Computed values

the reaction CH3CH2CHC* → CH3CHCHC* + H* on Ni(111) / rev-vdW-DF2 (remark: this method missed its lab check) / reaction barrier measured from the adsorbed reactant: 0.81 eV
the reaction SiCl4* → SiCl3* + Cl* on Mo(321) / rev-vdW-DF2 (remark: this method missed its lab check; further bonds break past the saddle) / reaction barrier measured from the adsorbed reactant: 0.02 eV / transition-state energy relative to the gas-phase reactant: -0.76 eV
CH₃C(CH₂)C(CH₂)(CH₃)O(ads) → CH₃C(CH)C(CH₂)(CH₃)O(ads) + H(ads) on the Ru(0001) surface / optB88-vdW//rev-vdW-DF2 (remark: the same calculation in rev-vdW-DF2 missed its lab check) / reaction barrier measured from the adsorbed reactant: 0.47 eV
reaction Ni(acac)2* → Ni(CH3C(O)CC(CH3)O)(acac)* + H* on Al/Ni-terminated NiAl(110), acac: acetylacetonate / optB88-vdW//rev-vdW-DF2 (remark: the same calculation in rev-vdW-DF2 missed its lab check; a much lower path may exist) / reaction barrier measured from the adsorbed reactant: 1.97 eV / transition-state energy relative to the gas-phase reactant: -0.06 eV
HCHO* → CH₂* + O* on the Si-terminated Mo₅Si₃(110) surface / RPBE//rev-vdW-DF2 / reaction barrier measured from the adsorbed reactant: 1.04 eV / transition-state energy relative to the gas-phase reactant: -0.03 eV
CCCC* dissociation into CCC* and C* on Rh(211) / r2SCAN+rVV10//rev-vdW-DF2 (remark: the same calculation in rev-vdW-DF2 missed its lab check; the slab's lower magnetic state isn't used) / reaction barrier measured from the adsorbed reactant: 1.16 eV
Mo(NH₃)(OH)* → Mo(NH₂)(OH)* + H* on the Mo/N-terminated β-Mo₂N(001) surface / optB88-vdW//rev-vdW-DF2 (remark: the same calculation in rev-vdW-DF2 missed its lab check) / reaction barrier measured from the adsorbed reactant: 0.62 eV
Ta(C₂H₅)(CH₃)₃Cl(a) → Ta(CH₃)₃Cl(a) + C₂H₅(a) at the Al-terminated Al₃Ta(110) surface / optB88-vdW//rev-vdW-DF2 (remark: the same calculation in rev-vdW-DF2 missed its lab check) / reaction barrier measured from the adsorbed reactant: 0.34 eV
reaction Ni(EtCp)2* → Ni(EtCp)* + (EtCp)* on Si-terminated NiSi2(111) / rev-vdW-DF2 (remark: this method missed its lab check; the path may rise further; only an estimate, as no saddle converged) / reaction barrier measured from the adsorbed reactant: 0.80 eV / transition-state energy relative to the gas-phase reactant: -0.76 eV
the reaction Al(Me-amd)(C2H5)* → Al(C2H5)* + Me-amd* on Al-terminated θ-CuAl2(001), Me-amd: N,N'-dimethylacetamidinate / optB88-vdW//rev-vdW-DF2 (remark: the same calculation in rev-vdW-DF2 missed its lab check; the saddle has no imaginary mode on a rigid slab; DFT didn't follow the whole path) / reaction barrier measured from the adsorbed reactant: 0.86 eV
SiCl₃CH₃* → CH₃* + SiCl₃* on Ni-terminated δ-Ni₂Si(100) (lattice parameters b < a < c) / rev-vdW-DF2 (remark: this method missed its lab check) / reaction barrier measured from the adsorbed reactant: 0.78 eV / transition-state energy relative to the gas-phase reactant: -0.27 eV
CpH(ads) → Cp(ads) + H(ads) on Si-terminated TaSi₂(10-12) / RPBE//rev-vdW-DF2 (remark: a much lower path may exist) / reaction barrier measured from the adsorbed reactant: 0.99 eV / transition-state energy relative to the gas-phase reactant: 0.83 eV